Simulation summary

a dielectric-dependent hybrid with spin–orbit coupling run on β-In₀.₅Ga₁.₅O₃/β-Ga₂O₃ heterojunction grown on β-In₀.₂₅Ga₁.₇₅O₃(001) finished: CBM of the second layer relative to the first layer = 0.237 eV, calculated band gap E_g of the first layer = 4.56 eV, calculated band gap E_g of the second layer = 4.80 eV
r2SCAN+rVV10 with HSE06 band edges run on R-3m TlBiS2(10-14) on I41/amd Mg2NF(001) finished: VBM of the film relative to the substrate = 1.24 eV, CBM of the film relative to the substrate = -2.04 eV
r2SCAN+rVV10 with HSE06 band edges run on rhombohedral ZnPtF₆(01-12)/trigonal MgCl₂(0001) heterojunction finished: VBM of the film relative to the substrate = -1.28 eV, CBM of the film relative to the substrate = -4.01 eV
r2SCAN+rVV10 run on P-3m1 Mg3Sb2(0001) on Fm-3m MnSe(100) finished: W_sep = 0.802 J m⁻², shortest nearest-neighbor distance across the interface = 2.62 Å, interface dipole Δ = -0.758 eV
DFT (r2SCAN) run on CdTe(001)/Y interface finished: γ_int = -2.34 J m⁻²
r2SCAN+rVV10 run on cubic PtSn₂(110) on an orthorhombic KO(010) substrate finished: shortest nearest-neighbor distance across the interface = 3.35 Å, interface dipole Δ = 1.84 eV
r2SCAN+rVV10 run on fcc Pt(111) on a hexagonal Ti₂GaC(0001) substrate finished: W_sep = 6.28 J m⁻², shortest nearest-neighbor distance across the interface = 2.46 Å, Φ(film) − Φ(substrate) = 0.957 eV
r2SCAN+rVV10 run on orthorhombic CsPbBr₃(010) on a monoclinic Ba₂ZnO₃(001) substrate finished: W_sep = 1.13 J m⁻², shortest nearest-neighbor distance across the interface = 2.18 Å, interface dipole Δ = 2.43 eV
r2SCAN+rVV10 run on monoclinic MoO₂(10-1) on a rhombohedral InBO₃(10-11) substrate finished: shortest nearest-neighbor distance across the interface = 2.03 Å, interface dipole Δ = 1.61 eV
r2SCAN+rVV10 run on TiO₂(101) (I4₁/amd) on a cubic ZnS(110) substrate finished: W_sep = 0.969 J m⁻², shortest nearest-neighbor distance across the interface = 2.01 Å, interface dipole Δ = -0.279 eV
r2SCAN+rVV10 with HSE06 band edges run on orthorhombic BiInO₃(110)/brownmillerite Ba₂In₂O₅(100) heterojunction finished: VBM of the film relative to the substrate = -0.335 eV, CBM of the film relative to the substrate = 1.32 eV
r2SCAN+rVV10 run on Pnma YScO3(100) on I-42d ZnSiAs2(110) finished: W_sep = 1.51 J m⁻², shortest nearest-neighbor distance across the interface = 1.68 Å, interface dipole Δ = -1.47 eV
r2SCAN+rVV10 run on tetragonal MoSi₂(101) on a rhombohedral Ge₄As₂Te₇(0001) substrate (remark: this method failed a lab check: work of separation) finished: W_sep = 0.795 J m⁻²
DFT (r2SCAN) run on SiN2 (Pa-3), (100) surface finished: surface formation energy = 2.5 J m⁻²
r2SCAN+rVV10 with HSE06 band edges run on cubic Si(111)/cubic K₂O(111) heterojunction finished: VBM of the film relative to the substrate = 0.119 eV, CBM of the film relative to the substrate = -1.98 eV
r2SCAN+rVV10 run on cubic VN(100) on a rhombohedral KNdTe₂(10-11) substrate finished: shortest nearest-neighbor distance across the interface = 2.80 Å, interface dipole Δ = 0.732 eV
r2SCAN+rVV10 run on P42/mnm MgTa2O6(100) on P42/mnm TiO2(100) finished: W_sep = 2.75 J m⁻², shortest nearest-neighbor distance across the interface = 1.91 Å, interface dipole Δ = 0.403 eV
r2SCAN+rVV10 with HSE06 band edges run on rhombohedral SrZrN₂(10-14)/cubic BaSnO₃(110) heterojunction finished: VBM of the film relative to the substrate = 2.58 eV, CBM of the film relative to the substrate = 1.14 eV
r2SCAN+rVV10 with HSE06 band edges run on P4/mbm Hf3Si2(100) on Pn-3m SiC2N4(110) (remark: this method failed a lab check: a barrier's change between two metals on one substrate) finished: Schottky barrier to the conduction band = 2.38 eV, Schottky barrier to the valence band = 3.18 eV
r2SCAN+rVV10 run on cubic LaPd₃(111) on an orthorhombic LaYO₃(110) substrate, fit 2 finished: shortest nearest-neighbor distance across the interface = 2.30 Å, interface dipole Δ = 1.63 eV
r2SCAN+rVV10 run on Pm-3m Ni3Ge(111) on Fm-3m Al(111), fit 2 finished: W_sep = 3.35 J m⁻², shortest nearest-neighbor distance across the interface = 2.33 Å, Φ(film) − Φ(substrate) = 0.851 eV
r2SCAN+rVV10 run on P-4m2 CdZnTe2(100) [zincblende (110)] on Fddd RuAl2(111) finished: W_sep = 1.26 J m⁻², shortest nearest-neighbor distance across the interface = 2.48 Å, interface dipole Δ = 0.361 eV
DFT (r2SCAN) run on AlAsO4 (P6222) finished: crystal density = 2.88 g/cm^3, decomposition energy (negative if stable) = 37 meV per atom, cohesive energy = 5.11 eV/atom [measured: AlAsO4 (trigonal, P3121): density = 3.25 g/cm³ (298 K)]
r2SCAN+rVV10 with HSE06 band edges run on 1L-GaS/1L-PtO₂ (remark: this method failed a lab check: barrier for holes) finished: VBM of the bottom layer relative to the top layer = -1.38 eV